DFT results

4H-SiC, complex of a Si-on-C antisite and a C self-interstitial
functional: HSE06
remark: at or just beyond a band edge in HSE06
(2-/0) thermodynamic transition level above the valence band edge: 3.20 eV
(2-/0) thermodynamic transition level below the conduction band edge: -0.06 eV

Zr3O3N2 (space group #63), N-site S
functional: r2SCAN with HSE06 band edges
no. of unpaired e⁻ (charge +1): 0.00
no. of unpaired e⁻ (charge -1): 2
no. of unpaired e⁻ (charge -3): 0.00

ZnMo2O4(110) (space group #227), half a plane of MoO2 termination above ZnMoO2, MoO2 and ZnMoO2
functional: r2SCAN+U
γ_surf: 1.94 J/m²

Ca2MgAl2Si3O12(001) (space group #2), O termination above O and O, from the bulk band edges
functional: HSE06
valence band maximum below the vacuum level: 7.62 eV

tungstenite (WS2) (space group #194), S vacancy defect
functional: HSE06
(-/0) thermodynamic transition level above the valence band edge: 1.09 eV
(-/0) thermodynamic transition level below the conduction band edge: 0.42 eV

ε-TaN (space group #189), W as a dilute alloying solute
functional: r2SCAN
remark: it replaces Ta
dissolution enthalpy under solute-saturated conditions: 0.31 eV
change in volume on solute incorporation: -0.9 Å³ per solute atom

double perovskite Ba2NiMoO6(111), half a plane of Ni termination above BaO3, from the bulk band edges
functional: r2SCAN+U
E_vac − E_CBM: 2.14 eV

HfZrO4 (space group P-1), (111) surface, ending in O over O and O
functional: r2SCAN
γ_surf: 1.21 J/m²

MgO, Mg-site Cu
functional: r2SCAN with HSE06 band edges
(+/2+) thermodynamic transition level above the valence band edge: 0.06 eV
(+/2+) thermodynamic transition level below the conduction band edge: 6.48 eV
(0/+) thermodynamic transition level above the valence band edge: 1.92 eV
(0/+) thermodynamic transition level below the conduction band edge: 4.63 eV
(-/0) thermodynamic transition level above the valence band edge: 3.87 eV
(-/0) thermodynamic transition level below the conduction band edge: 2.67 eV

Sc4In2O9 (space group #165)
functional: r2SCAN
calculated direct band gap: 4.44 eV

YNi5(10-11) (space group #191), half a plane of Ni termination above Ni and Ni
functional: r2SCAN
work function Φ: 4.27 eV

Ag3F8(11-1) (space group #14), half a plane of F termination above F, Ag, half a plane of F and F
functional: r2SCAN
occupied surface-state energy referenced to the valence band top: 0.17 eV
isotropic surface stress f (tensile positive): 0.0 N/m

MgCd4S5 (space group #160), neutral S vacancy defect, lattice site 3a (0 0 0.15), μ_S at the S-rich limit
functional: r2SCAN+rVV10
formation energy without structural relaxation: 3.73 eV
variation of the total magnetic moment: 0.0 μB

In(SeO3)(OH) (space group #2), In-site Mg, Wyckoff site 2i, x = 0.31, y = 0.69, z = 0.49
functional: r2SCAN with HSE06 band edges
remark: further charges may be stable
(-/0) thermodynamic transition level above the valence band edge: 1.70 eV
(-/0) thermodynamic transition level below the conduction band edge: 3.46 eV

monoclinic ZrO2 (space group #14), Zr-site Ca
functional: r2SCAN
metastable (2-/-) thermodynamic transition level above the valence band edge: 0.23 eV

SrCa3F8(221) (space group #221), half a plane of F termination above SrCa, from the bulk band edges
functional: r2SCAN
valence band maximum below the vacuum level: 7.87 eV